adsorbate-free Pt(111), one impact of a neutral 14.3 eV Xe atom, incident angle 45° (0° = normal), undeflected path 0.44 Å from one Pt and 1.89 Å from a second, both in the topmost layer, sample at 0 K, frame with the highest force on the projectile by r2SCAN (remark: not checked against measurements; one trajectory, not a mean) → E$_{pot}$ relative to the resting slab plus the isolated projectile 6.99 eV
amorphous Si$_{3}$N$_{4}$ surface with 4.3 NH$_{2}$ nm⁻² and 4.3 NH nm⁻², bis(cyclopentadienyl)ruthenium adsorbed on a full inhibitor layer of acetylacetone (enol) (bound by Hacac + NH2* → C5H7O2* + NH3; 3.4 per nm²), less one molecule per cell,, 1.16 nm² surface unit cell by ωB97M-V//r2SCAN+rVV10 (remark: not checked against measurements; one patch of a glass that a learned potential made; the slab has a lower form) → energy change on adsorption of the intact molecule (negative if bound) -0.81 eV